Within DFT (PBEsol), Cd4SO3 (#215) is found to have a direction-averaged lattice contribution to the thermal conductivity at 300 K of 6.170 W/(m K) and an average κL at 300 K (isotopically pure) of 6.306 W/(m K). Within DFT (PBEsol), HfAgSn (#186) is found to have an elastic constant C33 of 149.1 GPa, an elastic constant C44 of 52.71 GPa, a polarization-averaged intraband plasma energy of 3.193 eV, a free-carrier plasma energy in the ab plane of 2.195 eV, a ρ × λ (directional average) of 26.03 10⁻¹⁶ Ω m² and a ρ0λ within the basal plane of 51.88 10⁻¹⁶ Ω m². Ba2CuO2Br (#166) was studied in DFT-LDA, where its calculated min. direct gap equals 2.268 eV. TaVN (P-3m1) (on the lattice of TaNbN) was studied in PBEsol+DMFT, where its largest paramagnetic-state d-shell local moment at long times equals 0.239 μB, its highest instantaneous on-site magnetic moment of the d electrons equals 1.865 μB and its quasi-particle mass in units of the bare band mass equals 1.208. Within r2SCAN+D3(BJ), MoVSe4 (#187) is found to have a minimum optical phonon frequency ω_min at the Γ point (imaginary modes negative) of 25.20 cm-1. Within r2SCAN+rVV10, ZnPb3O4 (#25) (remark: doubtful: two programs disagree under rVV10) is found to have a length of lattice vector c of 4.745 Å. Nb6VAl (#65) was studied in AM05, where its mean atomic volume equals 16.6 Å^3/atom. CuHg2InTe4 (#8) was studied in HSE06 hybrid DFT, where its calculated band-gap energy equals 0.46 eV.